{"compound": "CsCr5Se8", "space_group": "C2/m", "system": "at 1.5 GPa", "method": "PET-OMat-S (machine-learned potential)", "mean atomic volume [Å3/atom]": 22}